{"formula": "rock-salt TaC", "sg": "Fm-3m", "case": "neutral C vacancy, 32-atom cell, Ta-rich", "xc": "PBE", "formation energy [eV]": -0.65}
{"formula": "indium gallium aluminum nitride InGaAl2N4", "sg": "I-4, No. 82", "case": "neutral gallium monovacancy (V_{Ga}), 40-atom host supercell, chemical potentials taken from the elemental phases", "xc": "PET-OMat-S (machine-learned potential)", "formation energy [eV]": 7.13}